Calculated properties

AlCl2F adsorbed on Al-terminated NiAl(100) by RPBE//rev-vdW-DF2 (remark: the same calculation in rev-vdW-DF2 missed its lab check on binding energies) → Gibbs free energy change on adsorption (harmonic) at 200 °C and 10 Pa -0.68 eV, Gibbs free energy change on adsorption (harmonic) at 300 °C and 10 Pa -0.42 eV, Gibbs free energy change on adsorption (harmonic) at 400 °C and 10 Pa -0.17 eV
amorphous In-Zn-O with In:Zn = 2:1, O atom (bonded to 3 In; 3.34 Å from the defect) at an O vacancy with one H 3.3 Å away (charge -1; as H on metal; the missing O was bonded to 3 In and 1 Zn; the metals nearest to the vacant site are In at 1.8 Å, In at 1.9 Å, In at 2.0 Å, In at 3.4 Å and In at 3.5 Å) by LAK on r2SCAN geometries (remark: such values missed their lab check; a learned potential made the glass; metals trap two of the electrons, and in HSE06 such forms are almost never as stable as charge +1) → oxygen-17 quadrupolar coupling C_Q 3.12 MHz
diamond cubic Si, Au_Si–Li_i pair, charge +1, spin 3/2, about C3v symmetry, nucleus: Au with 4 Si at 2.42 to 2.47 Å and 1 Li at 2.47 Å, part of the defect and with the most spin by r2SCAN on HSE06 geometries (remark: transition-metal guests' couplings missed their lab check; the ground state is unsure; the orbital term is left out, and may be large) → isotropic hyperfine parameter a for ¹⁹⁷Au -29.0 MHz, axial hyperfine constant b of the ¹⁹⁷Au nucleus (where A∥ = a + 2b) 0.24 MHz
reactant-side complex (gas-phase protolysis, Ti(CH3O)F3 + CH3OH → Ti(CH3O)2F2 + HF), calculated as a singlet by r2SCAN-D4//ωB97X-D3(BJ) (remark: not checked against measurements) → H − H(separated reactants) at 298 K -54.3 kJ/mol
HfZrO4 (P-1), Pt on Hf's site, an ordered alloy by r2SCAN with HSE06 band edges (remark: spin-orbit coupling matters here, and is left out; less sure for a partly filled d or f shell; the host's gap may be too narrow) → donor level (+/0) above Ev 0.97 eV, donor level (+/0) below Ec 4.41 eV, transition level (0/2−) above Ev 2.94 eV, transition level (0/2−) below Ec 2.44 eV, transition level (2−/4−) above Ev 4.54 eV, transition level (2−/4−) below Ec 0.84 eV
the reaction CH2C(N)NC* → CH2CN* + CN* on Al/Ru-terminated RuAl(110) by optB88-vdW//rev-vdW-DF2 (remark: not checked against measurements) → ΔE of reaction with adsorbates at infinite separation -0.01 eV
bare (110)-oriented tungsten surface, C atom (in C2H6Al; bonded to 3 H and Al) of the adsorbed product of the step AlHMe2 → AlMe2* + H*, 0.88 nm⁻² coverage by r2SCAN ΔSCF on r2SCAN+rVV10 geometries (remark: its lab check passed, but had no case like this; the product may have lower forms) → C 1s binding energy (referenced to the Fermi level, calibrated to one measured line) 283.14 eV
the aqueous equilibrium [Co(C4H4O6)(H2O)4]⁺ ⇌ [Co(C4H3O6)(H2O)3] + H2O + H⁺, ligand, in any protonation state: L-tartrate by r2SCAN-D4/SMD//B3LYP-D4 with no outer waters and a literature proton hydration energy (remark: the same calculation in ωB97M-V/SMD missed its lab check; the method's mean absolute error on like measurements is 4.0 log units) → pKa (25 °C) -2.8
the reaction H2* → 2 H* on Ir(211) precovered with 14.6 F per nm², 1.09 nm² cell by rev-vdW-DF2 (remark: this method missed its lab check on clean surfaces' barriers; the layer has a lower arrangement that the search missed; the layer rearranges into a higher form than its reference, and a lower one may exist; getting through the layer probably has a higher barrier; the clean surface's value is doubtful; it binds differently on the clean surface) → ETS(covered) − ETS(clean), both relative to the gas phase 0.07 eV
zircon-type HfSiO4, As_i by r2SCAN with HSE06 band edges (remark: a lower state may be missing; an unsure finite-size correction; such peaks were too low in GaN) → luminescence peak if a centre of charge +2 captures a hole radiatively 1.45 eV
o-HfO2 (#29), La_Hf–Y_Hf pair, spin-1/2 center with charge -1 and roughly C1 symmetry by HSE06 (remark: this charge is never the stable one; the electron may be partly the host's own) → net unpaired spin on all hafnium atoms combined -0.01 electrons, net unpaired spin on all lanthanum atoms combined 0.04 electrons, net unpaired spin on all oxygen atoms combined 0.99 electrons, net unpaired spin on all yttrium atoms combined -0.01 electrons
amorphous InGaZnO4, O atom (bonded to 1 In, 1 Ga and 2 Zn; 3.46 Å from the defect) at an O vacancy with one H 4.2 Å away (charge -1; as H on metal; the missing O was bonded to 2 In, 1 Ga and 1 Zn; the metals nearest to the vacant site are In at 1.6 Å, In at 2.0 Å, Zn at 2.2 Å, Ga at 3.3 Å and Ga at 3.4 Å) by LAK on r2SCAN geometries (remark: such values missed their lab check; a learned potential made the glass; metals trap two of the electrons, and in HSE06 such forms are almost never as stable as charge +1) → oxygen-17 quadrupolar coupling C_Q -3.73 MHz
quartz (SiO2) (#154), C_Si–S_O pair, charge +1, spin 1/2, about C1 symmetry, nucleus: S with 1 Si at 2.09 Å, part of the defect and with the most spin by PBEsol on HSE06 geometries (remark: the isotropic part lacks core polarization) → isotropic component of the sulfur-33 hyperfine interaction 10.0 MHz, ³³S axial hyperfine coupling constant b (where A∥ = a + 2b) 79.0 MHz
Ru(0001)-(2×2)-O (hcp hollow, 1/4 ML), band of the Al-C stretch of CH3 bonded to Al and Ru (mixed with the Al-O stretch of O bonded to Al and three Ru; the higher in wavenumber of 2 such; one mode per cell) at the reacting site after the step AlMe3 → AlMe2* + Me*, simulation cell of 1.0 nm² by rev-vdW-DF2 (remark: the product may have lower forms) → average length of the stretching bonds 2.004 Å
[Pt(C2H8N2)(OH)4]⁰(aq), octahedral, singlet, ligand bound by 2 amine N; ligand, in any protonation state: ethylenediamine by B3LYP-D4/C-PCM with 12 explicit outer waters → dav(Pt–N_amine) 2.071 Å, average platinum–hydroxide bond distance 2.026 Å, count of donated hydrogen bonds to outer-sphere water 7, number of hydrogen bonds accepted from outer-sphere water molecules 8
corundum (Al2O3), C_O–Cu_i pair, charge 0, spin 1/2, about C1 symmetry, nucleus: Cu with 1 C at 1.91 Å, 5 O at 2.04 to 2.10 Å and 2 Al at 2.21 to 2.23 Å, part of the defect and with the most spin by HSE06 (remark: transition-metal guests' couplings missed their lab check; much of the isotropic part may be the PAW potential's error; the orbital term is left out, and may be large) → A_iso(⁶³Cu) 482 MHz
single interstitial Sb atom in a-Hf41Si11N48, seeded in the largest open-volume sites and relaxed, site-averaged by RPBE on r2SCAN geometries (remark: not checked against measurements; a learned potential made the glass) → insertion energy relative to bulk Sb 1.11 eV
anatase TiO2, vanadium substituting for Ti, overall spin moment 1 μB when the defect charge is +2, 0 μB when it is +1 by HISS (remark: the same atoms are lower as another defect; such values missed their lab check) → emission FWHM at 0 K for electron capture in charge state +2 0.65 eV
o-Hf0.5Zr0.5O2(100) on a-SiO2, O atom (bonded to 2 Si at 1.62 Å with an angle of 116°; 3.7 Å from the defect's centre; 1.7 Å into the amorphous SiO2 from the interface) at an O vacancy (charge +2; 0.6 Å into the amorphous SiO2 from the interface) in a stack by r2SCAN ΔSCF on HSE06 geometries (remark: atoms' shifts narrowly missed their lab check; one small model of the interface; the alloy is an ordered stand-in; includes a wider rearrangement of the stack; atoms move off their sites; includes this model's interface dipole) → O 1s CLS referenced to the mean line inside the orthorhombic Hf0.5Zr0.5O2 without the defect 2.11 eV
single hydrogen atom on a pristine suspended single-layer 1H-MoS2 membrane by RPBE-D3(0) on r2SCAN+rVV10 geometries (remark: barely checked against measurements) → Eb (most stable site, vs. free atom, positive when bound) 0.68 eV, deepest-site energy referenced to half the gas-phase H2 energy, negative if favorable 1.60 eV
amorphous In-Zn-O with In:Zn = 1:1, Zn atom (bonded to 4 O; 3.89 Å from the defect) at an O vacancy (charge +2; the missing O was bonded to 2 In and 2 Zn; nearest metals Zn at 2.1 Å, Zn at 2.2 Å, In at 2.3 Å, In at 2.8 Å and In at 3.3 Å) by r²SCAN (remark: not checked against measurements; a learned potential made the glass; without the cell's charged background, about 0.2 eV higher per unit of positive charge; with the core hole its sign may differ) → Zn 1s BE shift (initial state only) vs. mean Zn BE of the defect-free film 0.23 eV, change in the atom's initial-state Zn 1s binding energy on introducing the defect 0.11 eV
reaction Al(CH3)2(Cp)* → Al(CH3)2* + (Cp)* on Al-terminated D023-ZrAl3(110) by harmonic transition-state theory on r2SCAN+rVV10//rev-vdW-DF2 (remark: the same calculation in rev-vdW-DF2 missed its lab check on barriers; the barrier may be far too high, as the path may not begin at the reactant's lowest pose) → log10 of the forward rate coefficient in s⁻¹ at 200 °C 7.9, log10 of the forward rate coefficient in s⁻¹ at 300 °C 8.7, log10 of the forward rate coefficient in s⁻¹ at 400 °C 9.3, log10 of the backward rate constant in site⁻¹ s⁻¹ at 300 °C and unit coverages 6.1, log10 of the reaction probability per gas-surface collision at 300 °C 0.0
hydroxylated wurtzite ZnO(10-10), with 3.0 terminal OH, 3.0 bridging OH and 3.0 H2O per nm², C atom (in C6H18HfN3; bonded to 3 H and N; one of 6 alike) of the adsorbed product of the step O-H* + Hf(NMe2)4 → O-Hf(NMe2)3* + HNMe2, coverage 0.75 per nm² by r2SCAN on r2SCAN+rVV10 geometries (remark: the product may have lower forms) → C Bader charge (ground state) 0.37 e, C Bader charge (core-hole state, incl. hole charge) -0.75 e, Bader electrons gained by the adsorbate upon core-hole creation (overestimates the charge transfer) 0.08, range of initial-state C 1s core-level shifts among like atoms (max − min) 0.32 eV
cubic GaAs, C_As–V_As pair, charge +2, Cs symmetry, local vibrational mode: the 3rd highest of 3, mainly a stretch of Ga-C by HSE06 at r2SCAN's lattice → vibrational wavenumber in the harmonic approximation using a cell with 64 sites and a single k point 509 cm-1
Si2H6(ads) → 2 SiH3(ads) on CoSi2(111) (Si-terminated) with a preadsorbed Cl coverage of 9.9 nm⁻², A = 1.12 nm² by optB88-vdW//rev-vdW-DF2 (remark: the same calculation in rev-vdW-DF2 missed its lab check on clean surfaces' barriers; the layer has a lower arrangement that the search missed; the surface itself rearranges; the layer rearranges into a higher form than its reference, and a lower one may exist; may include a further rebuilding of the surface; no saddle, and the path may rise further) → barrier along the proposed path, relative to the gas-phase reactant 3.83 eV
an α-In2Se3-type monolayer of Al2SSe2 (Se-Al-S-Al-Se from the bottom), relaxed from a polar start, fourfold metal below and sixfold above by LDA (remark: not checked against measurements) → lattice parameter 3.663 Å, vertical distance between the topmost and bottommost atoms 6.01 Å, signed height of the middle anion over the average metal z 0.361 Å, vertical 2D polarization (up is positive) -17.44 pC/m, electrostatic potential difference (top vacuum minus bottom vacuum) -1.969 V
V2N (#162), Ga_V, Δμi ≤ 0 and vacancy E_f ≥ 0 as the only bounds on the rich limits, no limits from other compounds by optB86b-vdW on r2SCAN geometries (remark: not checked against measurements) → solution energy of Ga under V-rich conditions, relative to bulk Ga 2.71 eV, solution energy of Ga under N-rich conditions, relative to bulk Ga 1.07 eV
SiHCl2 adsorbed on Si-terminated IrSi(011) (axes b < a < c) precovered with 7.6 Si per nm², 1.57 nm² cell by r2SCAN+rVV10//rev-vdW-DF2 (remark: the same calculation in rev-vdW-DF2 missed its lab check on clean surfaces; a pose with a barely broken bond is lower; an adsorbed state may be short-lived) → formation energy relative to HCl(g), SiH4(g) and H2(g) -2.67 eV, change in adsorption energy relative to the clean surface (positive = weaker binding) 0.95 eV
intralayer Nb interstitial in free-standing monolayer 2H-WS2 by rev-vdW-DF2 (remark: the same atoms are lower as another defect; such values missed their lab check) → donor level (+/0) above Ev 0.15 eV, donor level (+/0) below Ec 1.72 eV, absolute (+1/0) transition level (vacuum level = 0) -5.78 eV, acceptor level (0/−) above Ev 1.10 eV, acceptor level (0/−) below Ec 0.76 eV, absolute (0/-1) transition level (vacuum level = 0) -4.83 eV
a free-standing (001) film of 8 cation layers cut from polar orthorhombic (Pca21) ZrO2, polar axis c, 1×2 cell, with 1 × (O²⁻ added on the positive face and O²⁻ taken off on the negative face) per 53 Å² cell by LDA on r2SCAN+rVV10 geometries (remark: not checked against measurements; rough, as the bare film leaves this phase) → energy change relative to the bare film per pair of surface charges added (negative = favorable) 2.679 eV
reaction Mo((CH3)3CN)2(N(CH3)2)2* → Mo((CH3)3CN)2(CH3NCH2)(N(CH3)2)* + H* on Si-terminated tetragonal MoSi2(112) precovered with 4.8 Cl per nm², A = 1.65 nm² by RPBE//rev-vdW-DF2 (remark: the surface itself rearranges; the layer rearranges into a higher form than its reference, and a lower one may exist; it binds differently on the clean surface) → ETS(covered) − ETS(clean), both relative to the gas phase 3.60 eV
cubic diamond (C), B_C–O_C pair, charge -2, spin 1/2, about C1 symmetry, nucleus: B with 1 O at 1.44 Å and 3 C at 1.57 to 1.61 Å, part of the defect, 2.77 Å from the atom with the most spin by HSE06 (remark: in a test radical the isotropic part was over 25% off the all-electron value) → boron-11 hyperfine tensor eigenvalue closest to zero 0.13 MHz, middle ¹¹B hyperfine tensor eigenvalue (ordered by magnitude) -3.06 MHz, ¹¹B hyperfine tensor eigenvalue of largest magnitude -3.82 MHz, core-polarization correction to the ¹¹B Fermi-contact hyperfine coupling 0.10 MHz